DFT results

r2SCAN+rVV10 predicts that a surface Ir atom (bonded to 9 Ir, and to Cl and Ti of the adsorbate; 0.1 Å above the adsorbate-free surface's top heavy atom) beside the adsorbed product of the step TiCl3* → TiCl2* + Cl* (earlier: TiCl4 dissociates at its bond to Cl) on bare Ir(111) (coverage 0.98 per nm²) (remark: the product may have lower forms) has a smallest bonded Ir–Ir distance of 2.68 Å, a max. Ir-Ir bond distance of 2.78 Å, a distance from surface Ir to the bonded Cl atom of the adsorbate of 2.53 Å and a distance from surface Ir to the bonded Ti atom of the adsorbate of 2.94 Å.